Computed values

crystal & space group & case & theory & remark & result \\
\hline
Mo3 S8 W1 & - & 2D form, +4.5% uniaxial strain along a shortest lattice vector & HSE06@PBE & - & calculated bandgap 1.8 eV \\
InGaAl2Sb4 & P-42m & - & MACE-MPA-0+D3(BJ) (machine-learned potential) & without LO-TO splitting & highest phonon wavenumber at q = 0 (without LO–TO splitting) 300 cm⁻¹ \\